Calculated properties

Compound	Symmetry	Method	Calculated energy gap [eV]
In2Al2SbAs3	P-4m2	DFT (r2SCAN)	0.77